Calculated properties

| Compound | Case | Theory | Remark | Reaction energy (electronic) [eV] | Reaction free energy at 200 °C with each gas at 1 bar [eV] | Reaction free energy at 300 °C with each gas at 1 bar [eV] | Reaction free energy at 400 °C with each gas at 1 bar [eV] |
|---|---|---|---|---|---|---|---|
| net reaction MoF₆ (gas) + 3/2 Si₂H₆ (gas) ⟶ Mo (solid) + 3 SiF₂ (gas) + 9/2 H₂ (gas) | - | rev-vdW-DF2 | this method missed its lab check, putting depositions too far uphill | -2.01 | -5.49 | -6.15 | -6.81 |
| reaction Ti(CH3CH(CH3)O)4(g) + 5 AlH(CH3)2(g) → TiAl(s) + 4 Al(CH3CH(CH3)O)(CH3)2(g) + 3/2 H2(g) + 2 CH4(g) | - | r2SCAN+rVV10//rev-vdW-DF2 | this method missed its lab check, putting depositions too far uphill | -3.87 | -4.02 | -4.11 | -4.19 |
| reaction 5 Ni(dmap)2(g) + 3 AlI3(g) → Ni5Al3(s) + 5 Hdmap(g) + 5 CH3N(CH3)CH2C(CH3)O(g) + 9/2 I2(g) | Hdmap: 1-dimethylamino-2-propanol, dmap: 1-dimethylamino-2-propoxide | optB88-vdW//rev-vdW-DF2 | this method missed its lab check, putting depositions too far uphill | 5.43 | -1.48 | -2.82 | -4.15 |
| reaction Pt(CH3)3Cp(g) + 2 CH3CH2OH(g) → Pt(s) + CpH(g) + 2 CH3CHO(g) + 3 CH4(g) | - | rev-vdW-DF2 | this method missed its lab check, putting depositions too far uphill | -1.58 | -3.78 | -4.17 | -4.55 |
| reaction of Rh(CH₂CHCH₂)(CO)₂(g) with 8 H₂O(g) to give Rh(s), 5 CO₂(g) and 21/2 H₂(g) | - | rev-vdW-DF2 | this method missed its lab check, putting depositions too far uphill | 2.24 | -2.56 | -3.19 | -3.84 |
| reaction 3 Zr(CH3O)(MeCp)2(CH3)(g) + 2 SiCl4(g) → ZrSi2(s) + 2 ZrCl4(g) + 6 cyclo[C(CH2)CHCHCHCH](g) + 3/2 C2H2(g) + 3 CO(g) + 21/2 H2(g) | - | rev-vdW-DF2 | this method missed its lab check, putting depositions too far uphill | 21.37 | 6.56 | 4.05 | 1.52 |
| reaction Co(tmeda)Cl2(g) + 5/2 Al(CH3)2Cl(g) → CoAl(s) + 3/2 AlCl3(g) + 9/2 C2H2(g) + 2 HCN(g) + 10 H2(g) | tmeda: tetramethylethylenediamine | optB88-vdW//rev-vdW-DF2 | this method missed its lab check, putting depositions too far uphill | 15.33 | 3.93 | 2.06 | 0.17 |
| the reaction 13/2 [AlH(CH3)2]2(g) + [NiCl2]2(g) → Ni2Al3(s) + 6 Al(CH3)3(g) + 4 Al(CH3)2Cl(g) + 13/2 H2(g) | - | RPBE//rev-vdW-DF2 | this method missed its lab check, putting depositions too far uphill | -5.37 | -11.64 | -12.84 | -14.04 |
| reaction Ni(iPr-amd)2(g) + 5/2 [AlH(CH3)2]2(g) → NiAl3(s) + 2 Al(iPr-amd)(CH3)2(g) + CH3(g) + 5 CH4(g) | iPr-amd: N,N'-diisopropylacetamidinate | optB88-vdW//rev-vdW-DF2 | this method missed its lab check, putting depositions too far uphill | -5.40 | -7.61 | -8.11 | -8.58 |
| the reaction 3 Ni(EtCp)2(g) + 11/2 AlCl3(g) → Ni3Al(s) + 9/2 AlCl(g) + 21 C2H2(g) + 12 HCl(g) | - | RPBE//rev-vdW-DF2 | this method missed its lab check, putting depositions too far uphill | 59.99 | 35.24 | 30.77 | 26.27 |
| reaction of 3 MoI₄, 13 SiCl₄ and 8 H₂, all gaseous, to give solid Mo₃Si plus 12 SiCl₃I and 16 HCl in the gas phase | - | rev-vdW-DF2 | this method missed its lab check, putting depositions too far uphill | 6.42 | 2.99 | 2.27 | 1.56 |
| reaction 5 Ti(CH3CH(CH3)O)4(g) + 3 SiH4(g) → Ti5Si3(s) + 20 CH3C(CH3)O(g) + 16 H2(g) | - | r2SCAN+rVV10//rev-vdW-DF2 | this method missed its lab check, putting depositions too far uphill | 32.06 | 8.22 | 4.02 | -0.19 |
| reaction Ru(hfac)2(CO)2(g) + 5/3 O3(g) → Ru(s) + 2 CF3CHO(g) + 3 CF2O(g) + CO2(g) + 4 CO(g) | hfac: hexafluoroacetylacetonate | RPBE//rev-vdW-DF2 | this method missed its lab check, putting depositions too far uphill | -8.49 | -14.98 | -16.23 | -17.46 |
| reaction Cu(hfac)(cod)(g) + 1/2 SiH(CH3)3(g) → Cu(s) + 1/2 Si(CH3)3(OC(CF3)(CHC(CF3)(O)))(g) + 1/2 Hhfac(g) + cod(g) | Hhfac: hexafluoroacetylacetone (enol), cod: 1,5-cyclooctadiene, hfac: hexafluoroacetylacetonate | optB88-vdW//rev-vdW-DF2 | this method missed its lab check, putting depositions too far uphill | -0.22 | -0.68 | -0.77 | -0.87 |
| reaction 2 ScSi(s) + Si2Cl6(g) → 2 ScCl3(s) + 4 Si(s) | - | r2SCAN+rVV10//rev-vdW-DF2 | not checked against measurements | -6.19 | -5.13 | -4.92 | -4.73 |
| the reaction WBr5(g) + 5/2 CH3OH(g) → W(s) + 5/2 HCHO(g) + 5 HBr(g) | - | r2SCAN+rVV10//rev-vdW-DF2 | this method missed its lab check, putting depositions too far uphill | 4.32 | 1.06 | 0.54 | 0.01 |
| reaction Ti(N(CH3)2)2Cl2(g) + 3/2 N2H4(g) → TiN(s) + 2 CH3NCH2(g) + 2 HCl(g) + 2 NH3(g) | - | RPBE//rev-vdW-DF2 | this method missed its lab check, putting depositions too far uphill | 0.35 | -2.35 | -2.81 | -3.28 |
| reaction 14 Mo2N(s) + Mo(CO)6(g) → 6 Mo2C(s) + 3 MoO2(s) + 14 MoN(s) | - | rev-vdW-DF2 | this method missed its lab check, putting depositions too far uphill | -12.94 | -10.34 | -9.77 | -9.19 |
| reaction TiF4(g) + Si3H8(g) → TiSi2(s) + SiF4(g) + 4 H2(g) | - | optB88-vdW//rev-vdW-DF2 | this method missed its lab check, putting depositions too far uphill | -1.26 | -2.56 | -2.80 | -3.04 |
| MoF₅(g) + 39/4 SiH₂Cl₂(g) → MoSi₂(s) + 5/4 SiF₄(g) + 13/2 SiHCl₃(g) + 13/2 H₂(g) | - | r2SCAN+rVV10//rev-vdW-DF2 | this method missed its lab check, putting depositions too far uphill | -8.18 | -9.35 | -9.54 | -9.75 |
| Ir(CH₂CHCH₂)(CO)₃ + O₂ reaction Ir(CH₂CHCH₂)(CO)₃(g) + 3 O₂(g) → Ir(s) + 3 CO₂(g) + 3 CO(g) + 5/2 H₂(g) | - | r2SCAN+rVV10//rev-vdW-DF2 | this method missed its lab check, putting depositions too far uphill | -9.61 | -12.75 | -13.29 | -13.84 |
| the reaction HfI4(g) + 3/2 (CH3)3CNH2(g) → HfN(s) + CH3C(CH2)CH3(g) + 1/2 CH3C(CH3)NH(g) + 1/2 CH3I(g) + 7/2 HI(g) | - | optB88-vdW//rev-vdW-DF2 | this method missed its lab check, putting depositions too far uphill | 3.49 | 0.91 | 0.50 | 0.09 |
| reaction 2 Al(CH3)3(g) + 1/2 [NiCl2]2(g) → Ni(s) + 2 Al(CH3)2Cl(g) + 2 CH3(g) | - | r2SCAN+rVV10//rev-vdW-DF2 | this method missed its lab check, putting depositions too far uphill | 0.26 | -0.76 | -0.94 | -1.12 |
| reaction 68/5 Ti5Si3(s) + Ti(C6H6)2(g) → 51/5 Ti5Si4(s) + 6 TiH2(s) + 12 TiC(s) | - | RPBE//rev-vdW-DF2 | this method missed its lab check, putting depositions too far uphill | -13.92 | -12.88 | -12.44 | -11.98 |
| reaction Nb(CH₃O)₅(g) + 2 SiCl₄(g) + 3/2 H₂(g) → NbSi₂(s) + 5 HCHO(g) + 8 HCl(g) | - | rev-vdW-DF2 | this method missed its lab check, putting depositions too far uphill | 13.44 | 6.68 | 5.48 | 4.28 |
| reaction Hf(N(CH3)2)4(g) + SiH2Cl2(g) → HfSi(s) + 4 CH3NCH2(g) + 2 H2(g) + 2 HCl(g) | - | rev-vdW-DF2 | this method missed its lab check, putting depositions too far uphill | 6.46 | 1.89 | 1.08 | 0.27 |
| the reaction Co(iPr-dad)2(g) + 2 SiH3Cl(g) → CoSi2(s) + 2 iPr-dad(g) + 2 H2(g) + 2 HCl(g) | iPr-dad: 1,4-diisopropyl-1,4-diazabutadiene | optB88-vdW//rev-vdW-DF2 | this method missed its lab check, putting depositions too far uphill | 0.84 | -1.22 | -1.62 | -2.02 |
| reaction 11/3 Ni2Al3(s) + Ni(tmeda)Cl2(g) → 25/3 NiAl(s) + 2 AlN(s) + 2 C(s) + 1/3 [AlCl3]2(g) + 4 CH4(g) | tmeda: tetramethylethylenediamine | r2SCAN+rVV10//rev-vdW-DF2 | this method missed its lab check, putting depositions too far uphill | -9.63 | -12.44 | -12.93 | -13.41 |
| reaction Ni(CH2CHCH2)Cp(g) + 2 SiH3Cl(g) → NiSi(s) + CpH(g) + CH3CHCH2(g) + SiCl2(g) + 2 H2(g) | - | r2SCAN+rVV10//rev-vdW-DF2 | this method missed its lab check, putting depositions too far uphill | -0.46 | -1.71 | -1.98 | -2.24 |
| reaction Ni(CH2CHCH2)Cp(g) + 3/2 Si2H6(g) → NiSi2(s) + CpH(g) + SiH3CH2CHCH2(g) + 5/2 H2(g) | - | r2SCAN+rVV10//rev-vdW-DF2 | this method missed its lab check, putting depositions too far uphill | -2.36 | -3.41 | -3.62 | -3.83 |
| reaction CoCp(CO)2(g) + 5 NH3(g) → Co(s) + 5 HCN(g) + 2 CO(g) + 15/2 H2(g) | - | r2SCAN+rVV10//rev-vdW-DF2 | this method missed its lab check, putting depositions too far uphill | 12.85 | 5.48 | 4.33 | 3.17 |
| the reaction 2 Mo(N(CH3)2)4(g) + (CH3)2NNH2(g) → Mo2N(s) + 11/2 HN(CH3)2(g) + 7/2 CH3NCH2(g) | - | optB88-vdW//rev-vdW-DF2 | this method missed its lab check, putting depositions too far uphill | -0.39 | -5.22 | -6.16 | -7.09 |